Calculations on wurtzite AlN with Gd on 33.3% of the cation sites ((0001) film at -1% biaxial strain, one quasi-random Al32Gd16N48 cell, single domain) with LDA (remark: not checked against measurements) yield a second-order elastic constant C11 of 246 GPa, a second-order elastic constant C12 of 135 GPa, a second-order elastic constant C13 of 129 GPa, a second-order elastic constant C33 of 244 GPa and a second-order elastic constant C44 of 59 GPa.
Calculations on hexagonal wurtzite Al0.75Sc0.25N with a cation-site Zn fraction of 8.33% and an anion-site O fraction of 8.33% (fully relaxed, single Al32Sc12Zn4N44O4 SQS, single domain) with r²SCAN (remark: not checked against measurements) yield a second-order elastic constant C11 of 312 GPa, a second-order elastic constant C12 of 142 GPa, a second-order elastic constant C13 of 124 GPa, a second-order elastic constant C33 of 235 GPa and a second-order elastic constant C44 of 98 GPa.
With PBEsol, we obtain for ZrO2:Ca (Pca2₁, 3.12% cation-site substitution, 1.56% of O sites vacant for charge balance) (film orientation (001), biaxial strain 0%, alloy model: one Zr31CaO63 SQS, domain state: single, tensor axes: 1 = long axis, 3 = P direction from the fluorite reference) (remark: not checked against measurements) a second-order elastic constant C11 of 351 GPa, a second-order elastic constant C22 of 362 GPa, a second-order elastic constant C33 of 359 GPa, a second-order elastic constant C23 of 124 GPa, a second-order elastic constant C13 of 113 GPa and a second-order elastic constant C12 of 143 GPa.
Calculations on Al,Sc-codoped polar orthorhombic (Pca2_1) Hf0.5Zr0.5O2 with Al on 3.12% and Sc on 3.12% of the cation sites and compensating vacancies on 1.56% of the O sites (0 GPa, Hf15Zr15AlScO63 quasirandom supercell, single configuration, single domain, 1-axis on the long axis, 3-axis on the polarization vector as defined from cubic fluorite) with HSE06 (remark: not checked against measurements) yield a second-order elastic constant C11 of 316 GPa, a second-order elastic constant C22 of 397 GPa, a second-order elastic constant C33 of 398 GPa, a second-order elastic constant C23 of 128 GPa, a second-order elastic constant C13 of 88 GPa and a second-order elastic constant C12 of 122 GPa.